First-principles data

Q: What does hybrid DFT (HSE06) give for Ni substituting for Al (11-fold site) in Fe5Al8 [I-43m] (1 in 16)?
A: The DOS within ~0.4 eV of E$_{F}$ is 0.266 states/eV per atom, the spin polarization ratio near the Fermi energy is -15.37 %, the cell spin magnetic moment is 21.28 μ_B and the highest spin moment of any atom is 2.866 μ_B.

Q: What does HSE03 give for LiCu2Ag2Zn4 [Immm]?
A: The atomic volume is 15 A^3/atom.

Task: estimate the hybrid DFT (HSE06) result for tetragonal AgCd$_{2}$GaS$_{4}$ [I$\bar{4}$2m, #121].
Answer: unit-cell parameter a 5.840 Å, unit cell dimension c 11.08 Å, ρ$_{calc}$ 4.662 g/cm3, mean nearest-neighbour distance 2.391 Å and smallest interatomic separation 2.291 Å
In the lab, AgCd2GaS4 (orthorhombic, Pmn21) shows a density of 4.726 g/cm³ (X-ray density).

Task: estimate the DFT (r2SCAN) result for hexagonal LaPt$_{4}$Ni [P6/mmm, #191].
Answer: unit-cell parameter a 5.386 Å, unit cell dimension c 8.468 Å, ρ$_{calc}$ 15.27 g/cm3, mean nearest-neighbour distance 2.659 Å and average distance between Ni and its 6 nearest neighbours 2.529 Å

Task: estimate the PBEsol+SOC result for Co at the Ni position (Co$_\text{Ni}$) in hexagonal Mg$_{5}$Ni [P$\bar{6}$2m, #189] (1 of 6 replaced).
Answer: DOS within ~0.4 eV of E$_{F}$ 0.506 states/eV per atom, highest spin moment of any atom 0.954 μ_B and highest atom-resolved orbital moment m$_{L}$ in absolute value 0.129 μ_B

Task: estimate the DFT (r2SCAN) result for a neutral Al-on-Pt antisite (Al$_\text{Pt}$) in tetragonal PtCu$_{2}$Al [P4/mmm, #123] (supercell size: 32 atoms).
Answer: mean radial displacement of the defect's first coordination shell (positive outward) -0.011 Å and maximum atomic displacement in the host lattice 0.078 Å

Q: What does DFT (r2SCAN) give for a neutral H interstitial in Cs2SiH6 [Fm-3m] (36-atom cell, from the pure elements)?
A: The formation energy E$_{f}$ is 1.2 eV.

Q: What does DFT (r2SCAN) give for a (101)-oriented tetragonal ZrTiSn surface [P4/nmm, #129] (thickness t = 10.6 Å)?
A: The mean nearest-neighbour distance is 2.781 Å, the vertical distance between the film's topmost and bottommost nuclei is 9.085 Å and the smallest interatomic separation is 2.666 Å.

Q: What does hybrid DFT (HSE06) give for Cd3Zn2Se2Te3 [R3m]?
A: The ΔH$_{f}$ is -0.7 eV atom⁻¹.

Q: What does PET-MAD-S 1.6 (machine-learned potential) give for LiYPo2 [R-3m]?
A: The elastic tensor component C$_{44}$ is 10.01 GPa, the VRH Poisson's ratio is 0.284, the longitudinal acoustic velocity (polycrystalline average) is 2.807 km/s, the polycrystalline shear wave velocity is 1.540 km/s and the Debye characteristic temperature from elastic data is 163.4 K.

Task: estimate the r2SCAN+rVV10+SOC result for Ta at the Hf position (Ta$_\text{Hf}$) in rhombohedral Hf$_{2}$GaN [R$\bar{3}$m, #166] (1 of 14 replaced).
Answer: DOS within ~0.4 eV of E$_{F}$ 0.333 states/eV per atom

Task: estimate the DFT-PBEsol result for tetragonal ordered Ba$_{0.25}$Sr$_{0.75}$S [P4/mmm, #123].
Answer: Debye characteristic temperature from elastic data 308.3 K

Q: What does hybrid DFT (HSE06) give for a (100)-oriented orthorhombic ordered Cd$_{0.5}$Hg$_{0.5}$S$_{0.5}$Se$_{0.5}$ surface [Pmn2$_{1}$, #31] (thickness t = 8.5 Å)?
A: The ionization potential (IP) is 6.3 eV.

Q: What does DFT (r2SCAN) give for vanadium at the Mo position in hexagonal Mo$_{2}$Ga$_{2}$C [P6$_{3}$/mmc, #194] (doped with 6.25% vanadium)?
A: The DOS within ~0.4 eV of E$_{F}$ is 0.423 states/eV per atom.

Q: What does HSE12 give for a (11$\bar{2}$0)-oriented hexagonal CaYPt$_{4}$In$_{2}$ surface [P$\bar{6}$m2, #187] (thickness t = 6.8 Å) (remark: doubtful: it includes the strain energy of another functional's geometry)?
A: The surface energy per unit area is 1.2 J/m^2.

Task: estimate the r2SCAN+rVV10 result for Nb at the Sn position (Nb$_\text{Sn}$) in wurtzite-stannite Cu$_{2}$ZnSnS$_{4}$ (1 of 4 replaced).
Answer: cell spin magnetic moment 1 μ_B and highest spin moment of any atom 0.660 μ_B

Q: What does rev-vdW-DF2 give for Te at the Se position (Te$_\text{Se}$) (site 3 of 3) in hexagonal NbMo$_{3}$S$_{2}$Se$_{6}$ [P$\bar{6}$m2, #187] (1 of 18 replaced)?
A: The DOS within ~0.4 eV of E$_{F}$ is 0.205 states/eV per atom.

Task: estimate the DFT (r2SCAN) result for a (10$\bar{1}$0)-oriented hexagonal UHg$_{2}$ surface [P6/mmm, #191] (thickness t = 4.4 Å).
Answer: surface energy per unit area 0.9 J/m^2

Task: estimate the SevenNet-0 (machine-learned potential) result for Ti3IrCo2 [P-3m1].
Answer: isotropic shear modulus μ (Hill approximation) 17.72 GPa, VRH Young's modulus 51.38 GPa, elastic tensor component C$_{11}$ 224.7 GPa, elastic tensor component C$_{12}$ 154.7 GPa, elastic tensor component C$_{13}$ 132.6 GPa and elastic tensor component C$_{33}$ 239.3 GPa

Q: What does WC give for Li at the Fe position (Li$_\text{Fe}$) (8-fold site) in hexagonal Fe$_{5}$Si$_{3}$ [P6$_{3}$/mcm, #193] (doped with 10% lithium)?
A: The DOS within ~0.4 eV of E$_{F}$ is 0.771 states/eV per atom, the spin polarization ratio near the Fermi energy is -30.37 %, the cell spin magnetic moment is 11.89 μ_B and the highest spin moment of any atom is 1.580 μ_B.

Task: estimate the DFT (r2SCAN) result for the (11-20) surface of Pt2NiAg [R-3m] (4.1 Å film).
Answer: surface energy per unit area 1.8 J/m^2

Q: What does DFT (LDA) give for a neutral Si-on-Te antisite (Si$_\text{Te}$) in a sheet of Si$_{2}$Te$_{3}$ (supercell size: 30 atoms)?
A: The work function is 4.8 eV.

Task: estimate the LAK result for a (010)-oriented orthorhombic ordered AgCl$_{0.5}$Br$_{0.5}$ surface [Fmm2, #42] (thickness t = 11.8 Å).
Answer: calculated E$_{g}$ (direct) 2.255 eV

Q: What does hybrid DFT (HSE06) give for Sb at the Se position (Sb$_\text{Se}$) in orthorhombic ordered Mg$_{0.5}$Cd$_{0.5}$S$_{0.5}$Se$_{0.5}$ [Pmc2$_{1}$, #26] (1 of 8 replaced)?
A: The calculated largest E$_{g}$ near the Fermi energy is 1.196 eV, the calculated HOMO-LUMO gap is 1.196 eV, the cell spin magnetic moment is 1 μ_B and the highest spin moment of any atom is 0.376 μ_B.